Calculated properties

1. antipolar orthorhombic Hf0.5Zr0.5O2 (Pbca) with 3.12% C substitution on the anion sublattice and 3.12% compensating vacancies on the O sublattice, stress-free, one quasi-random Hf16Zr16C2O60 cell: HSE06 on r2SCAN+rVV10 geometries (remark: not checked against measurements) energy of the highest filled state with respect to the polar Pca2_1 phase's, with the anions as the alignment reference 0.04 eV, lowest unoccupied level relative to that of the polar Pca21 phase, aligned at the anions -0.02 eV
2. amorphous 3:2:1 indium-gallium-zinc oxide, Zn atom (neighbours O at 1.87, 1.91 and 2.06 Å; nearest metal Ga at 2.66 Å; 1.68 Å from the defect) at an O vacancy with one H 3.4 Å away (charge 0; as H on metal; the missing O was bonded to 1 Ga and 3 Zn; the metals nearest to the vacant site are Zn at 1.7 Å, Ga at 1.8 Å, Zn at 2.0 Å, In at 3.2 Å and Ga at 3.5 Å): DFT (r2SCAN) (remark: not checked against measurements; a learned potential made the glass; the isotropic part lacks core polarization; this form is never the stable one in HSE06) contact hyperfine coupling to the Zn-67 nucleus 146 MHz, smallest-magnitude ⁶⁷Zn A-tensor principal component 132 MHz, intermediate-magnitude principal value of the ⁶⁷Zn hyperfine tensor 139 MHz, largest-magnitude principal value of the ⁶⁷Zn hyperfine tensor 167 MHz
3. vacant O site with H introduced at the defect near the boundary between HfO2 and (001)-oriented Si, 1.1 Å into the amorphous HfO2 from interface 1, the upper (001) face of Si against HfO2: hybrid DFT (HSE06) (remark: one site in one model; one charge is only metastable; this method missed its lab check) E(+1/0) − E_V, with E_V of Si 1.53 eV
4. bare Ti(0001) slab, C atom (in C6H12NSi2; bonded to 3 H and Si; C-Si 1.87 Å; one of 2 alike) of reacted SiMe3(NHSiMe3) (split into C6H12NSi2 (on Ti) and 7 × H (on Ti)), coverage 0.84 per nm²: r2SCAN+rVV10 (remark: other products may be lower) bonded C–H distance 1.09 angstrom, vertical position with respect to the top non-H surface atom prior to adsorption 4.1 angstrom
5. Ru [P63/mmc], Al-O pair (Al on Ru's site and interstitial O), 96-site supercell, 2.90 Å apart, sharing 3 host neighbours, O beside 4 Ru: DFT (r2SCAN) relaxation volume difference ΔΩ_rel (pair minus sum of isolated defects) 0.1 Å³, maximum host-atom displacement 0.41 angstrom, Al Bader charge 1.96 e, minimum Al-Ru distance 2.61 angstrom, off-centre shift of aluminum relative to its lattice site 0.08 angstrom, O Bader charge -0.96 e
6. F at the fcc Cu Σ7 (321)[-111] symmetric tilt GB, one solute atom per 0.96 nm²: RPBE (remark: only its sign in r2SCAN was checked against measurements) solute-induced change in the work of separation per solute atom in the Rice-Wang model, solute staying where cleavage leaves it (negative = embrittling) -1.64 eV
7. ordered Hf0.5Zr0.5O2 [Pc, no. 7], Ta_Hf-Y_Zr, polar orthorhombic phase, Hf and Zr in alternate (001) planes, charge -1, spin 1/2, about C1 symmetry, nucleus: Y with 7 O at 2.19 to 2.37 Å, part of the defect, 3.71 Å from the atom with the most spin: DD-PBE0 on HSE06 geometries net unpaired spin inside the atomic Voronoi polyhedron 0.000 electrons
8. elementary step AlHCl* → AlH* + Cl* on the Al/Cu-terminated η2-CuAl(001) surface, with cell axes ordered b < c < a: rev-vdW-DF2 (remark: this method puts whole depositions too far uphill) reaction energy with each species adsorbed separately -0.11 eV
9. H/Si(001)-(2×1) (fully covered apart from the reacting sites), band of the rock of SiH2 bonded to Ge and Si (mixed with the rock of SiH3 bonded to Si; motion of the slab's own bonds; one mode per cell) at the reacting site after the step Si2H6(g) → Si2H5* + H* (at the two atoms of one dimer (bare Si and bare Ge)), 2.4 nm² cell: r2SCAN+rVV10 (remark: not checked against measurements; the product may have lower forms; less sure, as it couples to atoms that were held) IR intensity per cell from the dynamic dipole normal to the surface 2.1 km/mol
10. Ti2AlN [P63/mmc, no. 194], Rh diffusion via vacancies, on Al's site, paired with a vacancy of Al: RPBE on r2SCAN geometries (remark: not checked against measurements; activation energies built on it missed their lab check) migration barrier within the (001) plane 0.78 eV, peak energy of the highest impurity–vacancy exchange step, measured from the most strongly bound impurity–vacancy pair 0.66 eV
11. amorphous 1:1:2 indium-gallium-zinc oxide, O atom (bonded to 2 In and 2 Zn; 3.72 Å from the defect) at an O vacancy (charge 0; the missing O was bonded to 1 Ga and 2 Zn; nearest metals Zn at 1.6 Å, Ga at 1.6 Å, Zn at 2.1 Å, Zn at 3.3 Å and Ga at 3.3 Å): HSE06 on r2SCAN geometries (remark: such values missed their lab check; a learned potential made the glass; includes a lasting rearrangement of the glass) oxygen-17 quadrupolar coupling C_Q -3.46 MHz
12. gaseous SnCl3(OAc), name: (acetato)trichlorotin: binary-encounter-Bethe (BEB) theory on G0W0 levels//ωB97X-D3(BJ) (remark: not checked against measurements) electron-impact TICS at 100 eV 19.9 Å², electron-impact TICS at 200 eV 15.9 Å², electron-impact TICS at 500 eV 9.31 Å², electron-impact TICS at 1000 eV 5.64 Å²
13. an extra Ni atom in amorphous Ni55W45, relaxed from the largest voids, mean over sites: PBEsol on r2SCAN geometries (remark: the same calculation in r2SCAN missed its lab check; a learned potential made the glass; a lower path may be missing; single hops understate the barrier to diffusion) E_m of the easiest single hop 1.68 eV
14. the reaction AlF* → Al* + F* on Rh(100): optB88-vdW//rev-vdW-DF2 (remark: this method puts whole depositions too far uphill) reaction energy with each species adsorbed separately 1.66 eV
15. pristine (-111) facet of m-HfO2, Si atom (bonded to 3 Cl and Si, and to O of the surface) of intact adsorbed Si2Cl6, coverage 0.76 per nm²: HSE06 ΔSCF on r2SCAN+rVV10 geometries (remark: not checked against measurements; at best metastable, as a reacted form is lower) Si 2p3/2 CLS vs. the Si site with 3 Cl and one Si as bonded neighbors in gas-phase Si2Cl6 -1.64 eV
16. alpha-quartz SiO2 [P3221], C on Si's site next to interstitial Li, charge 0, spin 1/2, about C1 symmetry, nucleus: Si with 4 O at 1.61 to 1.62 Å, 2.92 Å from the atom with the most spin: hybrid DFT (HSE06) net unpaired spin inside the atomic Voronoi polyhedron 0.014 electrons, s-projected spin magnetization within the atom's PAW sphere 0.001 electrons, integrated p spin density inside the atomic PAW sphere 0.004 electrons, d-orbital spin population in the atom's PAW sphere 0.005 electrons
17. monoclinic zirconium(IV) oxide [P21/c, no. 14], Al_Zr-Ge_Zr, charge 0, spin 1/2, about C1 symmetry, nucleus: Al with 6 O at 1.88 to 2.01 Å, part of the defect, 1.93 Å from the atom with the most spin: r2SCAN on HSE06 geometries (remark: a lower, rearranged state exists) ²⁷Al quadrupolar coupling constant 3.57 MHz, net unpaired spin inside the atomic Voronoi polyhedron -0.007 electrons
18. ligand redistribution SiBr3CH3(g) + Al(CH3)3(g) → SiBr2(CH3)2(g) + Al(CH3)2Br(g): r2SCAN-D4//ωB97X-D3(BJ) (remark: not checked against measurements) activation enthalpy at 298 K relative to the separated reactants on the singlet surface 75.1 kJ mol⁻¹
19. C on Si's site with added F near the interface of nitrided SiO2 on the polar faces of 4H-SiC, 0.7 Å into the 4H-SiC from interface 1, the Si face, (0001), of 4H-SiC against nitrided SiO2: hybrid DFT (HSE06) (remark: one site in one model) net spin magnetic moment in charge state +1 0.00 μB
20. substitutional Pt replacing one N atom at a depth of 0.8 Å beneath the N-terminated ε-TaN(10-11) surface, Pt relaxes off the site: BEEF-vdW on rescaled rev-vdW-DF2 geometries (remark: the same calculation in rev-vdW-DF2 missed its lab check on pure metals) E_f(Pt_N) with μ_Pt from bulk Pt and μ_N = E(NH3, g) − 3/2 E(H2) 0.83 eV, ΔE_seg (this site minus the equivalent site at 4.8 Å depth) -5.76 eV
21. gas-phase dissociation Sc(NH2)(OiPr)2 → Sc(OiPr)2 + NH2: ωB97M-V//ωB97X-D3(BJ) (remark: not checked against measurements) bond dissociation energy (BDE) at 0 K 4.25 eV
22. bare tungsten (110) substrate, band of the up-and-down vibration of H bonded to three W (mixed with the in-plane vibration of H bonded to three W; one mode per cell) at the reacting site after the step aniline → NHPh* + H* (aniline dissociates at a bond to H), 1.1 nm² cell: DFT-PBEsol (remark: such values missed their lab check in r2SCAN+rVV10; the product may have lower forms) harmonic frequency ω 1364 cm-1
23. gas-phase protolysis Ti(N(CH3)2)2Cl2 + HI → Ti(N(CH3)2)2ClI + HCl: ωB97M-V//ωB97X-D3(BJ) (remark: this method missed its lab check on transition metals' reaction enthalpies) enthalpy of reaction at 298 K 9.3 kJ mol⁻¹, reaction Gibbs energy Δ_rG at 100 °C and 1 bar 11.8 kJ mol⁻¹, reaction Gibbs energy Δ_rG at 200 °C and 1 bar 12.7 kJ mol⁻¹, reaction Gibbs energy Δ_rG at 300 °C and 1 bar 13.5 kJ mol⁻¹, reaction Gibbs energy Δ_rG at 400 °C and 1 bar 14.5 kJ mol⁻¹
24. a-Si3N4 with 4.3 NH2/nm² and 4.3 NH/nm², etch step (*N)SiF3 + HCl(g) → *NH + SiClF3(g) (HCl breaking the last Si-N back bond; once the site has reacted with 2 HF), at the Si that starts bonded to F at 1.58, F at 1.58, F at 1.58 and N at 1.67 Å, whose 1.67 Å bond breaks, 1.16 nm² cell: RPBE//r2SCAN+rVV10 (remark: r2SCAN+rVV10 missed its lab check on barriers; a higher saddle may lie on the way; a proton is already shared or passed in the adsorbed state; its edge-sharing tetrahedra may be unusually reactive; one patch of a glass that a learned potential made; one site of one small amorphous model; the surface is metastable, as it has a lower form) intrinsic activation barrier (referenced to the adsorbed reactants) 1.41 eV, overall activation energy (maximum energy rise from any state to any later state, desorption included) 1.41 eV